Computed values

When NiZnNI [R3m] is calculated with DFT (LDA) (remark: doubtful: it includes the strain energy of another functional's geometry), the heat of formation is 0.3 eV per atom.
We ran PBE+D3(BJ) on Hf2SSe3 [P-3m1] (ordered P-3m1 structure with 25% unlike-atom pairs) and found that its heat of formation is -1.4 eV per atom.
We ran DFT-PBEsol on Cd3Zn3S5Se [Cm] and found that its heat of formation is -0.7 eV per atom.
We ran DFT-PBE on tantalum nitride [P63/mmc] (remark: doubtful: it includes the strain energy of another functional's geometry) and found that its heat of formation is -0.9 eV per atom. In experiments on TaN (hexagonal), the formation enthalpy is -252.5 kJ/mol.